First-principles data

1. YCu₆Si₂ (space group P4/mmm, #123): r²SCAN unscreened plasma energy of the conduction electrons 5.72 eV, smallest principal value of unscreened ħω_p 5.57 eV, first (lowest) plasmon energy 15.34 eV, LSPR quality factor −ε′/ε″ (λ = 633 nm) 0.72, fraction of incident sunlight absorbed by an opaque specimen 35 %, luminous transmittance of a 10 nm thick film 38 %
2. Li₃TbBi₂ (space group P-3m1, #164): r²SCAN perceptual lightness L* 71, a* coordinate in CIELAB color space 5, b* coordinate in CIELAB colour space -1, colour coordinate C* (CIELAB) 5
3. SrAg₂GaAl (space group Imm2, #44): r²SCAN unscreened plasma energy of the conduction electrons 5.14 eV, smallest principal value of unscreened ħω_p 4.77 eV, first (lowest) plasmon energy 11.40 eV, LSPR quality factor −ε′/ε″ (λ = 633 nm) 0.28, fraction of incident sunlight absorbed by an opaque specimen 36 %, luminous transmittance of a 10 nm thick film 22 %
4. La₄GeSeS₂ (space group P2/m, #10): r²SCAN+rVV10 nearest-neighbour bond length d(La–S) 2.97 Å, nearest-neighbour bond length d(La–Ge) 3.00 Å, nearest-neighbour bond length d(La–Se) 3.05 Å
5. BaMgAg₂Au (space group Imm2, #44): r²SCAN density of states at the Fermi level with spin-orbit coupling 0.46 per eV per atom
6. NH4GdP4O12 (space group C2/c): r²SCAN E_hull 0.0 meV atom⁻¹, cohesive energy per atom 5.14 eV/atom, density 3.38 g/cm^3
7. Mg5Rh4Ir (space group P4/mmm): r²SCAN resistivity–mean free path product along the worst axis 9.57 ×10⁻¹⁶ Ω m²
8. Y4N2Te2Se (space group C2/m): HSE06 calculated direct band gap 1.14 eV, calculated band-gap energy (incl. SOC) 1.04 eV, calculated E_g^dir (with SOC) 1.10 eV
9. KPb2LaCl8 (space group Pmmm): r²SCAN+rVV10 La 4f electron count per atom (filled states) 0.2, band center ε_4f − E_VBM of occupied La states -1.27 eV, Cl 3p electron count per atom (filled states) 5.5, band center ε_3p − E_VBM of occupied Cl states -1.55 eV
10. SrLaPt₁₀ (space group Pmmm, #47): r²SCAN plasma frequency 4.77 eV, rms band velocity at the Fermi level 4.95 ×10⁵ m/s, electrical resistivity times electron MFP 11.5 ×10⁻¹⁶ Ω m², min. plasma freq. 4.18 eV, maximum plasma energy ħω_p 5.76 eV, resistivity–mean free path product along the best axis 7.86 ×10⁻¹⁶ Ω m²
11. RbLuMo₂O₈ (space group P-3m1, #164): r²SCAN electron effective mass m* 1.70 m_e
12. SrLa₂SnO₆ (space group R-3, #148): r²SCAN + SOC spin splitting of the valence band 0.00 meV, linear-in-k valence-band spin-splitting parameter 0.00 eV Å, spin-orbit-induced spin splitting in the conduction band 0.00 meV, linear spin-splitting coefficient of the conduction band 0.00 eV Å